Calculated properties

Compound, Space group, System, Functional, Remark, Result
WC-type NbN, P-6m2, "Mo substitutional on Nb, with 12.5% molybdenum", r2SCAN, -, unit cell dimension a 2.944 Å; cell length c 2.865 Å; ⟨d⟩ from the doped site to its 6 NNs 2.207 Å; change in average atomic volume -1.028 %
tetragonal SrRu2Ge2 (strontium ruthenium germanide), I4/mmm, "As substitutional on Ge, substituted fraction x = 1/10", PBEsol, -, substitution energy -0.5 eV
cubic Cu6BiAsS8, F-43m, -, r2SCAN, -, electronic density of states near the Fermi level (within about 0.4 eV) 0.474 states/eV per atom; mixing energy relative to Cu3AsS4 and Cu3BiS4 in the P-43m structure 15.80 meV/atom
rhombohedral Y3Mn3S8 (yttrium manganese sulfide), R-3m, -, r2SCAN, not the ground state, electronic density of states near the Fermi level (within about 0.4 eV) 0.175 states/eV per atom; electron spin polarization in an energy window around E_F 99.94 %; largest local spin magnetic moment μ_spin 4.357 μB